First-principles data

MoCoN2 (#186); r2SCAN; density of states within about 0.2 eV of the Fermi energy: 0.284 states/eV per atom; spin polarization near the Fermi level: -47.39 %; highest spin magnetic moment among all atomic sites: 2.210 Bohr magnetons
In4HgSb4S (#160), under uniaxial strain of +2% in the [1-100] direction; CHGNet 0.3.0 (machine-learned potential) (remark: without LO-TO splitting); maximum zone-center phonon frequency (no LO-TO splitting): 209 1/cm
Zn2Pt2La (#123); HSE06 (remark: without LO-TO splitting); maximum zone-center phonon frequency (no LO-TO splitting): 224 1/cm
ZnInZr2 (#123); PBEsol; elastic tensor component C13: 88.02 GPa; elastic tensor component C33: 148.9 GPa; elastic tensor component C44: 77.14 GPa; Drude ħω_p (rms average over x, y and z): 3.933 eV; ħω_p,ab: 4.434 eV; ωp ∥ c: 2.662 eV
Cd4SSeTe2 (#111), +2.25% shear deformation between [001] and [100]; LDA; strain energy: 0.972 meV atom⁻¹; shear stress component: 0.469 GPa
CsScSe2 (R-3m); LAK; electron band mass: 0.55 mₑ
Zn3Al (Cmmm); vdW-DF-cx; lowest zone-centre optic mode frequency (negative when imaginary): 79.79 1/cm
rock-salt MgO, under uniaxial strain of -0.8% in the [110] direction; QSGW; calculated bandgap energy: 9.02 eV; vs experiment: unstrained MgO (Fm-3m): band gap 7.8 eV (direct)